DFT results

CH3CHO adsorbed on Al/Ru-terminated RuAl(110) by rev-vdW-DF2 (remark: this method missed its lab check) => ΔE_ads (negative for stable adsorption) -1.54 eV, formation energy taking CH₄(g), H₂O(g) and H₂(g) as reference states 1.00 eV
polar orthorhombic HfO₂ (Pca2₁), magnesium dopant on a hafnium site complexed with a titanium dopant on a hafnium site, charge -1, spin 1/2, about C1 symmetry, nucleus: O with 1 Mg at 2.08 Å and 2 Hf at 2.24 to 2.25 Å, with the most spin by r²SCAN on HSE06 geometries (remark: this charge is never the stable one; the electron may be partly the host's own) => ¹⁷O nuclear quadrupole coupling e²Qq/h -12.8 MHz, spin density integrated over the atom's Voronoi cell 0.764 electrons
protolytic elimination of HCl from RhCl(CO)₂ + HBr to form RhBr(CO)₂ in the gas phase by PW6B95-D3(BJ)//ωB97X-D3(BJ) (remark: the same calculation in ωB97M-V missed its lab check on transition metals' reaction enthalpies) => enthalpy of reaction at 298 K -18.8 kJ mol⁻¹
formation of Rh(CH₃C(O)CHC(CH₂)O)(acac)2* + H* from Rh(acac)3* on Rh(100), acac: acetylacetonate by RPBE//rev-vdW-DF2 (remark: this method puts whole depositions too far uphill) => reaction energy with each species adsorbed separately -0.57 eV
non-crystalline In–Ga–Zn oxide with [In]:[Ga]:[Zn] = 1:3:6, O atom (bonded to 2 Ga and 2 Zn at 1.87 to 2.13 Å), undefected host, quenched structure no. 6 by DFT-r2SCAN (remark: such values missed their lab check; a learned potential made the glass) => ¹⁷O quadrupole coupling constant (C_Q) 4.50 MHz, electric field gradient asymmetry parameter 0.65
non-crystalline In–Ga–Zn oxide with [In]:[Ga]:[Zn] = 1:2:1, O atom (neighbours In at 2.10 Å (which has 5 O), In at 2.14 Å (6 O), In at 2.19 Å (6 O), In at 2.23 Å (6 O)), no defects, quench #5, broadening = 1 eV, energy calibrated to expt. ZnO peak by r²SCAN with half a core hole (remark: such values missed their lab check; a learned potential made the glass) => O K-edge XANES onset energy at σ = 0.25 Mb 531.70 eV, intensity-weighted mean energy of the O K-edge absorption (528–548 eV) 538.40 eV, X-ray absorption peak energy Ep (O K edge, 1st of 3 peaks) 533.8 eV, O K-edge absorption peak energy (2nd of 3 peaks) 535.6 eV, O K-edge XANES peak position (peak 3 of 3) 539.5 eV
α-cristobalite SiO2(101) with 4.9 NH2 per nm², reaction N-H* + GaMe3 → N-GaMe2* + CH4 (first ligand exchange), 1.63 nm² cell by HSE06-D3(BJ)//r²SCAN+rVV10 (remark: the surface is metastable, as it has a lower form) => E_LUMO − E_vac of the slab after reaction, with any gaseous byproduct removed -0.79 eV
insertion channel of the gas-phase SiHCl + HfI₄ reaction leading to Hf(SiHClI)I₃ by r²SCAN-D4//ωB97X-D3(BJ) (remark: the same calculation in ωB97M-V missed its lab check on transition metals' reaction enthalpies; the bond is only partly broken in the product) => enthalpy of reaction at 298 K -116.7 kJ mol⁻¹
bare (010) β-Ga₂O₃, Si atom (in H8NSi3; bonded to 2 H and N, and to O of the surface) of reacted trisilylamine (split into H8NSi3 (on Ga and O) and H (on Ga)), areal coverage of 0.73 per square nanometer by r²SCAN ΔSCF on r²SCAN+rVV10 geometries (remark: not checked against measurements; the surface is metastable, as it has a lower form; other products may be lower) => Si 2p3/2 core-level shift with respect to gaseous SiH₃(NSi₂H₆) (its Si bound to 3 H and N) 0.78 eV, initial-state contribution to the Si 2p3/2 core-level shift relative to Si bonded to 3 H and N in gaseous SiH₃(NSi₂H₆) 1.96 eV, final-state relaxation contribution to the Si 2p3/2 BE shift with respect to the Si atom bonded to 3 H and N in the gas-phase SiH₃(NSi₂H₆) molecule -1.18 eV
a-GaZnO (Ga:Zn = 5:1), O atom (bonded to 3 Ga; 2.50 Å from the defect) (the higher in coupling of 2 such) at an O vacancy holding two H (charge +2; as one H on metal and a hydroxyl; the missing O was bonded to 3 Ga; nearest metals Ga at 1.8 Å, Ga at 2.0 Å, Ga at 2.2 Å, Ga at 3.1 Å and Zn at 3.6 Å) by HSE06 on r²SCAN geometries (remark: such values missed their lab check; a learned potential made the glass) => ¹⁷O quadrupole coupling constant (C_Q) 4.47 MHz
a-InGaO (In:Ga = 1:5), O atom (bonded to 3 Ga; 3.88 Å from the defect) at interstitial H (charge -1; as a hydroxyl; nearest metals Ga at 2.4 Å, In at 2.6 Å, Ga at 2.7 Å, Ga at 2.9 Å and Ga at 2.9 Å) by DFT-r2SCAN (remark: such values missed their lab check; a learned potential made the glass; metals trap two of the electrons, and in HSE06 such forms are almost never as stable as charge +1) => ¹⁷O quadrupole coupling constant (C_Q) 6.28 MHz, electric field gradient asymmetry parameter 0.38
corundum (Al₂O₃), V_Al, charge state -3 by r²SCAN + T-matrix (remark: not checked against measurements; the defect's scattering is probably a little low; a charged defect's resonance can depend on the cell's size; the change in the bonds probably reaches beyond the atoms calculated; a lower structure may have been missed; this charge state may not be the stable one) => f_res,min from the phonon scattering phase shifts, sharp or broad resonance 7.4 THz
4H-SiC, arsenic dopant on a silicon site complexed with a fluorine dopant on a carbon site, 4H polytype, charge +2, on the C site with 4 Si at 1.89 Å and the Si site with 4 C at 1.89 to 1.90 Å, atom: C with 3 Si at 1.88 to 1.89 Å and 1 As at 1.98 Å, 2.0 Å from the defect by HSE06 ΔSCF on r²SCAN geometries (remark: such values missed their lab check) => C 1s BE shift referenced to the same crystallographic site in the pristine host 1.01 eV, C 1s core-level shift with respect to the site-averaged pristine bulk value 0.99 eV
Ni(CH₂CHCH₂)₂* → Ni(CH₂CHCH₂)* + CH₂CHCH₂* on the Ni/Si-terminated NiSi(010) surface (b < a < c) by r²SCAN+rVV10//rev-vdW-DF2 (remark: the same calculation in rev-vdW-DF2 missed its lab check) => activation barrier relative to the adsorbed reactant 0.55 eV, ETS relative to the gas-phase reactant -3.45 eV
Ga3AlP4 (P-43m), Co on Al's site, an ordered alloy by DFT-HSE06 (remark: less sure for a partly filled d or f shell; this method missed its lab check) => (-/0) charge transition level above the VBM 0.30 eV, (-/0) charge transition level below the CBM 1.99 eV
antipolar orthorhombic Pbca HfO₂ with an aluminum cation fraction of 12.5% and a compensating oxygen-vacancy concentration of 3.12% of O sites, on a (001) polar-phase template at +2% epitaxial strain, in its own energetically favored orientation, one Hf₂₈Al₄O₆₂ quasirandom configuration by HSE06 on r²SCAN+rVV10 geometries (remark: not checked against measurements; a more distorted form of the stress-free polar phase is lower) => relative energy (polar Pca2_1 film = 0) 41.3 meV per formula unit
O vacancy with added F near the interface of SiO2 on the polar faces of 4H-SiC (model 3), in a-SiO₂ 0.8 Å from interface 1, the Si-face 4H-SiC(0001)/a-SiO₂ interface by DFT-HSE06 (remark: one site in one model; its depth differs with its charge; not checked against measurements) => F binding energy at fixed charge state q = +1 (free-atom reference, positive = bound) 6.79 eV, F binding energy EB w.r.t. the free atom in the p-type limit (EF at the VBM of 4H-SiC, positive means bound) 5.70 eV
the gas-phase oxidative addition Rh(acac)(cod) + CH3CH2I → Rh(C2H5)(acac)(cod)I, acac: acetylacetonate, cod: 1,5-cyclooctadiene by ωB97X-D3(BJ) => Rh Hirshfeld charge (product) 0.42 e
BP (F-43m) with Si on 3.12% of the B sites (1.3×10²¹ cm⁻³), periodic array of neutral dopants, at the undoped r2SCAN lattice, no spin-orbit coupling by DFT-r2SCAN (remark: the same calculation in HSE06 missed its lab check) => Fermi level with the valence band maximum set to zero 1.639 eV, optical m* for n-type carriers 0.422 m_e, unscreened plasma frequency 2.09 eV
zinc-blende InP (F-43m), P on In's site next to P on In's site, charge +2, Cs symmetry, local vibrational mode: the 11th highest of 12 found about its light atoms, in a phonon gap by DFT-r2SCAN (remark: its lab check passed, but had no case like this; the defect has a further local mode, which wasn't calculated; further local modes may be missing; may depend on the cell's size and k-points) => ω_harm 193 cm-1
solid Lu(C8H17N2)3 (C8H17N2 has SMILES CC[N-]C(C)=NC(C)(C)C), molecular crystal, space group P21/c, 4 formula units per primitive cell, hypothetical packing copied from the Gd analogue by r²SCAN+rVV10//rev-vdW-DF2 (remark: the same calculation in rev-vdW-DF2 missed its lab check on differences between like compounds) => E_sub (no ZPE or thermal corrections) 158.0 kJ mol⁻¹, molar enthalpy of sublimation at T = 298 K, taken as the electronic sublimation energy minus 2RT 153.1 kJ mol⁻¹
SiO₂ glass with six Si atoms per OH group (represented by Si₃₆O₇₅H₆), one NH3 molecule, at one cell's bottleneck, in a ring of 11 Si and 11 O atoms, centred 2.21 Å from the nearest atom of the undisturbed glass, closest contact H to O 2.02 Å by r²SCAN on r²SCAN+rVV10 geometries (remark: not checked against measurements; the glass is a bond-switching model; a lower path may be missing) => Ea for permeation (highest transition state on the easiest route through the glass vs. the free gas) 0.58 eV, diffusion barrier (highest point on the lowest-barrier path through the glass, relative to the lowest-energy site) 1.28 eV
shorted capacitor of polar (Pca21) Hf0.5Zr0.5O2 (001) on Ti-ended TiN(111) and under Nb-ended NbN(111), 8 cation planes thick, ordered alloy, rock-salt TiN and rock-salt NbN strained to fit the film, abrupt single-domain model, polarization counted from cubic fluorite, polarized toward the top interface by HSE06 band edges on the r²SCAN+rVV10 line-up (remark: this method missed its lab check; an electrode reconstructed; electrons in the film probably pin an interface's barrier) => electron barrier height for polarization directed away from the interface 1.29 eV, Φn (P pointing toward the interface) 0.74 eV, hole barrier height for polarization directed away from the interface 4.46 eV, hole barrier height for polarization directed toward the interface 5.01 eV
HfZrO4 (Pc), Al on Hf's site, net spin 2 μB at charge +1 and 1 μB at charge 0 by DFT-r2SCAN (remark: the same atoms are lower as another defect; one charge would lose its carrier to a band; from an extrapolated curve; such values missed their lab check) => Franck–Condon shift dFC in charge state +1, from the geometry of charge state 0 0.79 eV, mean number of phonons emitted (Huang–Rhys factor) on relaxing in charge state +1 from the charge 0 geometry 29